Relaxed structures from a DFT study of C on Al's site next to Ga on Al's site in Al2O3 (R-3c)

They can include metastable forms, forms that only their symmetry keeps from distorting, and reference structures, such as a clean host or a free molecule. Many lattices were held, and may come from another functional. Learned potentials proposed many of the starting structures, and made any amorphous part.

A supercell with the defect (74 Al, 1 C, 1 Ga and 114 O atoms, charge +2, net moment 1 μB), relaxed in HSE06:
190
Lattice="4.7596 10.9917 -4.3321 7.1393 -9.6178 -4.3321 -11.8989 -1.374 -4.3321" pbc="T T T"
Al 0.009 -0.001 -11.069
Al 4.744 0.086 -10.998
Al 0.01 -2.746 -10.572
Al -2.372 1.367 -10.591
Al 2.365 1.39 -10.582
O -3.096 -5.385 -9.76
O -0.912 -4.125 -9.754
O -3.098 -2.861 -9.752
O 1.679 -2.855 -9.756
O -0.715 -1.252 -9.757
O 4.073 -1.256 -9.776
O -3.297 0.006 -9.759
O -0.72 1.262 -9.752
O 1.473 0.007 -9.746
O 6.23 0.022 -9.72
O 4.024 1.281 -9.725
O -3.108 2.846 -9.743
O 1.648 2.885 -9.743
O -0.924 4.104 -9.748
O -3.132 5.347 -9.738
Al -4.732 -5.477 -8.933
Al -0.001 -5.495 -8.912
Al -2.372 -1.366 -8.916
Al 2.388 -1.366 -8.902
Al -4.766 2.742 -8.91
Al -0.002 2.741 -8.902
Al 4.731 2.779 -8.876
Al -2.44 6.798 -8.928
Al 7.143 -1.372 -8.839
Al -4.757 -8.255 -8.428
Al -2.372 -4.111 -8.417
Al 2.379 -4.132 -8.41
Al -4.76 -0.001 -8.426
Al 0.008 0.002 -8.424
Al 4.77 0.017 -8.377
Al 9.531 -0.012 -8.382
Al -2.383 4.091 -8.423
Al 2.354 4.154 -8.413
Al -4.74 8.267 -8.416
O -3.822 -9.623 -7.582
O -6.408 -8.358 -7.583
O -1.64 -8.359 -7.574
O -4.007 -6.775 -7.585
O 0.733 -6.763 -7.577
O -1.453 -5.49 -7.571
O 3.302 -5.514 -7.573
O -4.03 -4.254 -7.602
O 0.74 -4.237 -7.584
O 5.48 -4.246 -7.569
O -6.405 -2.645 -7.603
O -1.604 -2.627 -7.623
O 3.126 -2.637 -7.596
O 7.866 -2.639 -7.572
O -3.815 -1.36 -7.613
O 0.942 -1.369 -7.587
O 5.685 -1.371 -7.572
O 10.46 -1.377 -7.573
O -6.43 -0.088 -7.619
O -1.635 -0.105 -7.583
O 3.117 -0.108 -7.585
O 7.875 -0.114 -7.573
O -4.033 1.483 -7.568
O 0.731 1.5 -7.582
O 5.485 1.504 -7.57
O 10.253 1.484 -7.591
O -1.459 2.749 -7.565
O 8.063 2.74 -7.599
O -6.218 2.758 -7.593
O 3.287 2.774 -7.577
O -4.023 4.017 -7.573
O 0.704 4.047 -7.575
O 5.473 4.027 -7.58
O -6.388 5.615 -7.579
O -1.659 5.642 -7.587
O 3.022 5.674 -7.567
O -3.752 6.916 -7.551
O 0.626 7.101 -7.583
O -6.385 8.136 -7.575
O -1.311 8.226 -7.561
O -3.99 9.729 -7.572
O -6.226 -5.484 -7.543
Al 0.024 -2.744 -6.754
Al -7.153 1.384 -6.76
Al -7.154 -6.897 -6.728
Al -2.344 -6.876 -6.741
Al 2.381 -6.872 -6.736
Al 4.76 -2.751 -6.73
Al -4.719 -2.708 -6.695
Al 9.53 -2.75 -6.73
Al -2.378 1.362 -6.734
Al 2.381 1.383 -6.738
Al 7.142 1.383 -6.731
Al -0.07 5.441 -6.672
Al -4.766 5.488 -6.727
Al 4.759 5.497 -6.742
Al -4.702 -5.593 -6.318
Al 0.018 -5.491 -6.262
Al -7.155 -1.377 -6.293
Al -2.348 -1.401 -6.293
Al 2.386 -1.368 -6.256
Al -9.52 2.747 -6.262
Al -4.758 2.763 -6.268
Al 7.126 6.859 -6.265
Al 2.335 -9.543 -6.189
Al 4.76 -5.503 -6.237
Al 7.145 -1.371 -6.223
Al -0.006 2.725 -6.247
Al 4.756 2.755 -6.243
Al -2.424 6.799 -6.153
Al 2.471 6.863 -6.18
O -5.619 -4.146 -5.606
O -3.239 -2.784 -5.55
O -5.544 -1.505 -5.549
O 1.427 5.53 -5.452
O 4.014 -9.779 -5.446
O 1.623 -8.101 -5.391
O 6.41 -8.143 -5.415
O 3.834 -6.888 -5.418
O -0.936 -6.839 -5.401
O -3.137 -5.567 -5.374
O 1.66 -5.603 -5.414
O 6.412 -5.603 -5.398
O -0.695 -4.006 -5.42
O 4.04 -4.014 -5.402
O -8.027 -2.761 -5.375
O 6.216 -2.754 -5.419
O 1.477 -2.747 -5.418
O -10.227 -1.49 -5.408
O -0.708 -1.498 -5.416
O 4.032 -1.484 -5.422
O -7.863 0.117 -5.417
O -3.064 0.065 -5.395
O 1.652 0.115 -5.416
O 6.412 0.118 -5.423
O -10.445 1.37 -5.42
O -5.728 1.437 -5.436
O -0.926 1.362 -5.403
O 3.827 1.378 -5.42
O -7.884 2.646 -5.417
O -3.124 2.602 -5.393
O 1.64 2.644 -5.416
O 6.413 2.644 -5.422
O -5.489 4.238 -5.416
O -0.747 4.224 -5.402
O 4.014 4.253 -5.429
O -3.31 5.45 -5.393
O 6.218 5.49 -5.419
O -0.758 6.761 -5.394
O 4.076 6.769 -5.398
O 1.668 8.316 -5.389
O 6.44 8.354 -5.396
O 3.856 9.608 -5.399
Al -2.353 -4.042 -4.675
Ga -4.829 -0.05 -4.734
Al 4.758 -8.256 -4.577
Al 2.388 -4.121 -4.576
Al -9.507 0.009 -4.579
Al 0.004 -0.012 -4.577
Al 4.765 0.005 -4.581
Al 2.371 4.124 -4.577
Al -2.39 4.073 -4.539
Al 4.8 8.253 -4.542
Al 2.376 -6.862 -4.084
Al 0.016 -2.748 -4.102
Al 4.757 -2.73 -4.095
Al -2.386 1.335 -4.075
Al -7.145 1.386 -4.1
Al 2.377 1.369 -4.092
Al 4.769 5.498 -4.087
Al -0.013 5.495 -4.048
O 3.096 2.865 -3.257
O 0.915 4.123 -3.255
O 3.101 5.392 -3.272
O 3.108 -5.388 -3.248
O 0.916 -4.121 -3.247
O -1.68 -2.879 -3.247
O 3.113 -2.865 -3.237
C -4.772 -2.761 -3.233
O -4.124 -1.654 -3.171
O 0.727 -1.273 -3.237
O -6.211 -0.001 -3.214
O -1.474 -0.043 -3.237
O 3.296 -0.01 -3.243
O -4.022 1.174 -3.203
O 0.721 1.249 -3.247
O -1.656 2.838 -3.238
Al 2.379 -1.386 -2.404
Al 0.001 2.738 -2.407
Al -2.301 -1.415 -2.338
Al 0.021 0.001 -1.921
